Simulation summary

strontium indium oxide Sr$_3$In$_2$O$_6$ (space group I4/mmm) | GGA-PBEsol | median optical transition energy: 7.128 eV
AgH$_2$OCl (space group Pmma) | r²SCAN+D4 | median optical transition energy: 9.293 eV
tetragonal bismuth titanate, at 2.5 GPa | GGA-PBEsol | median optical transition energy: 5.426 eV
Sr$_2$CaAsPO$_8$ (space group R3m) | GGA-PBEsol | median optical transition energy: 10.39 eV
cubic potassium cadmium fluoride (space group Pm$\bar{3}$m), cell parameters taken from RbCdF$_3$ | PBEsol+D3(BJ) | median optical transition energy: 12.47 eV
MgTe (magnesium telluride) (space group P4$_2$/mnm) | HSE06+BSE | median optical transition energy: 4.387 eV
CH$_6$N$_3$O$_4$Re (space group P$\bar{1}$) | r²SCAN+D3(BJ) | median optical transition energy: 8.362 eV
TlSbF$_8$ (space group Amm2) | r²SCAN | median optical transition energy: 10.55 eV